Computed values

Crystal & System & Functional & Remark & Result \\
\hline
low-density amorphous InGaZnO4 (5.53 g/cm³) & O atom (neighbours Ga at 1.98 Å (which has 5 O), In at 2.08 Å (5 O), In at 2.24 Å (6 O), Zn at 2.30 Å (5 O)), pristine structure from quench run 7, 1 eV line broadening, absolute energy scale set by the measured peak of ZnO & LAK with a full core hole on r2SCAN geometries & such values missed their lab check; a learned potential made the glass & onset of the O K-edge absorption (where the cross-section reaches 0.25 Mb) 531.65 eV; centroid of the O K-edge absorption (over 528 to 548 eV) 538.14 eV; peak energy of the O K-edge absorption (the only peak) 534.4 eV \\
amorphous GaZnO_x (Ga/Zn = 1/2) & O atom (neighbours Zn at 1.86 Å (which has 4 O), Zn at 1.88 Å (4 O), Zn at 1.91 Å (4 O)), pristine structure from quench run 5, 1 eV line broadening, absolute energy scale set by the measured peak of ZnO & r2SCAN with half a core hole & such values missed their lab check; a learned potential made the glass & onset of the O K-edge absorption (where the cross-section reaches 0.25 Mb) 531.82 eV; centroid of the O K-edge absorption (over 528 to 548 eV) 538.83 eV; peak energy of the O K-edge absorption (1st of 4 peaks) 536.1 eV; peak energy of the O K-edge absorption (2nd of 4 peaks) 538.7 eV; peak energy of the O K-edge absorption (3rd of 4 peaks) 541.9 eV; peak energy of the O K-edge absorption (4th of 4 peaks) 546.1 eV \\
amorphous GaZnO_x (Ga/Zn = 5/1) & O atom (neighbours Ga at 1.89 Å (which has 4 O), Ga at 1.92 Å (5 O), Ga at 1.94 Å (5 O)), pristine structure from quench run 7, 1 eV line broadening, absolute energy scale set by the measured peak of ZnO & r2SCAN with a full core hole & such values missed their lab check; a learned potential made the glass & onset of the O K-edge absorption (where the cross-section reaches 0.25 Mb) 532.76 eV; centroid of the O K-edge absorption (over 528 to 548 eV) 538.80 eV; peak energy of the O K-edge absorption (1st of 3 peaks) 534.1 eV; peak energy of the O K-edge absorption (2nd of 3 peaks) 539.2 eV; peak energy of the O K-edge absorption (3rd of 3 peaks) 545.2 eV \\
amorphous Ga-Zn oxide (Ga:Zn = 1:5) & O atom (of a hydroxyl; neighbours Zn at 1.99 Å (which has 4 O), Zn at 2.00 Å (5 O), Zn at 2.07 Å (5 O); H at 1.008 Å; 1.01 Å from the defect) at interstitial H (charge +1; as a hydroxyl; nearest metals Zn at 2.4 Å, Zn at 2.5 Å, Zn at 2.5 Å, Zn at 2.6 Å and Zn at 2.8 Å), 1 eV broadening, energy scale calibrated to ZnO's measured peak & r2SCAN with a full core hole & such values missed their lab check; a learned potential made the glass; includes a lasting rearrangement of the glass & onset of the O K-edge absorption (where the cross-section reaches 0.25 Mb) 533.73 eV; centroid of the O K-edge absorption (over 528 to 548 eV) 540.04 eV; peak energy of the O K-edge absorption (1st of 2 peaks) 535.8 eV; peak energy of the O K-edge absorption (2nd of 2 peaks) 539.1 eV \\
amorphous In-Ga-Zn oxide (In:Ga:Zn = 4:1:1) & O atom (of a hydroxyl; neighbours Ga at 1.98 Å (which has 4 O), Zn at 2.05 Å (4 O), In at 2.23 Å (6 O); H at 1.023 Å; 1.02 Å from the defect) at interstitial H (charge +1; as a hydroxyl; nearest metals Zn at 2.4 Å, Ga at 2.5 Å, In at 2.6 Å, In at 2.8 Å and In at 2.9 Å), 1 eV broadening, energy scale calibrated to ZnO's measured peak & r2SCAN with half a core hole & such values missed their lab check; a learned potential made the glass & onset of the O K-edge absorption (where the cross-section reaches 0.25 Mb) 533.88 eV; centroid of the O K-edge absorption (over 528 to 548 eV) 540.28 eV; peak energy of the O K-edge absorption (1st of 3 peaks) 536.2 eV; peak energy of the O K-edge absorption (2nd of 3 peaks) 537.9 eV; peak energy of the O K-edge absorption (3rd of 3 peaks) 540.9 eV \\
amorphous GaZnO_x (Ga/Zn = 2/1) & O atom (neighbours Ga at 1.83 Å (which has 4 O), Ga at 1.84 Å (4 O), Zn at 2.02 Å (4 O)), pristine structure from quench run 7, 1 eV line broadening, absolute energy scale set by the measured peak of ZnO & r2SCAN with a full core hole & such values missed their lab check; a learned potential made the glass & onset of the O K-edge absorption (where the cross-section reaches 0.25 Mb) 532.75 eV; centroid of the O K-edge absorption (over 528 to 548 eV) 538.63 eV; peak energy of the O K-edge absorption (the only peak) 535.8 eV \\
amorphous InGaO_x (In/Ga = 1/2) & hydroxyl's O at interstitial H (charge +1) & r2SCAN with a full core hole & such values missed their lab check; a learned potential made the glass; some sites aren't minima in HSE06; some sites include a lasting rearrangement of the glass & onset of the O K-edge absorption (where the cross-section reaches 0.25 Mb, with 1 eV broadening, calibrated to ZnO's measured peak, mean over the 10 sites where it's bonded to 1 In and 1 Ga) 533.60 eV; onset of the O K-edge absorption (where the cross-section reaches 0.25 Mb, with 1 eV broadening, calibrated to ZnO's measured peak, mean over the 4 sites where it's bonded to 1 In and 2 Ga) 533.98 eV; centroid of the O K-edge absorption (over 528 to 548 eV, with 1 eV broadening, calibrated to ZnO's measured peak, mean over 32 sites) 539.56 eV; centroid of the O K-edge absorption (over 528 to 548 eV, with 1 eV broadening, calibrated to ZnO's measured peak, lowest of 32 sites) 538.96 eV; centroid of the O K-edge absorption (over 528 to 548 eV, with 1 eV broadening, calibrated to ZnO's measured peak, highest of 32 sites) 539.97 eV; scatter (1σ) of the centroid of the O K-edge absorption (over 32 sites) 0.23 eV \\
amorphous 3:2:1 indium-gallium-zinc oxide & O atom (of a hydroxyl; neighbours Zn at 2.05 Å (which has 5 O), In at 2.16 Å (6 O), In at 2.63 Å (6 O); H at 0.975 Å; 0.97 Å from the defect) at interstitial H (charge +1; as a hydroxyl; nearest metals Zn at 2.4 Å, Ga at 2.5 Å, In at 2.6 Å, In at 2.9 Å and Ga at 3.0 Å), 1 eV smearing, energy calibration from the experimental ZnO peak position & r2SCAN with a full core hole & such values missed their lab check; a learned potential made the glass & onset of the O K-edge absorption (where the cross-section reaches 0.25 Mb) 533.25 eV; centroid of the O K-edge absorption (over 528 to 548 eV) 539.24 eV; peak energy of the O K-edge absorption (1st of 2 peaks) 535.6 eV; peak energy of the O K-edge absorption (2nd of 2 peaks) 538.9 eV \\
amorphous InZnO_x (In/Zn = 2/1) & O atom (neighbours Zn at 1.94 Å (which has 4 O), Zn at 1.95 Å (4 O), In at 2.08 Å (5 O)), pristine structure from quench run 7, 1 eV line broadening, absolute energy scale set by the measured peak of ZnO & r2SCAN with a full core hole & such values missed their lab check; a learned potential made the glass & onset of the O K-edge absorption (where the cross-section reaches 0.25 Mb) 531.30 eV; centroid of the O K-edge absorption (over 528 to 548 eV) 538.46 eV; peak energy of the O K-edge absorption (1st of 3 peaks) 533.7 eV; peak energy of the O K-edge absorption (2nd of 3 peaks) 538.4 eV; peak energy of the O K-edge absorption (3rd of 3 peaks) 547.3 eV \\
amorphous InZnO_x (In/Zn = 1/3) & O atom (of a hydroxyl; neighbours Zn at 2.06 Å (which has 4 O), Zn at 2.07 Å (4 O), Zn at 2.12 Å (4 O); H at 0.972 Å; 0.97 Å from the defect) at interstitial H (charge +1; as a hydroxyl; nearest metals Zn at 2.3 Å, Zn at 2.4 Å, Zn at 2.5 Å, Zn at 2.8 Å and In at 3.3 Å), 1 eV smearing, energy calibration from the experimental ZnO peak position & r2SCAN with half a core hole & such values missed their lab check; a learned potential made the glass; includes a lasting rearrangement of the glass & onset of the O K-edge absorption (where the cross-section reaches 0.25 Mb) 533.74 eV; centroid of the O K-edge absorption (over 528 to 548 eV) 539.94 eV; peak energy of the O K-edge absorption (1st of 3 peaks) 535.6 eV; peak energy of the O K-edge absorption (2nd of 3 peaks) 540.0 eV; peak energy of the O K-edge absorption (3rd of 3 peaks) 544.5 eV \\